Calculated properties

At the rev-vdW-DF2 level, GaInGe2O7 in Imma (remark: doubtful: it includes the strain energy of another functional's geometry) shows an alloy formation enthalpy from the Fd-3m parent compounds In2Ge2O7 and Ga2Ge2O7 of -4.164 meV/atom.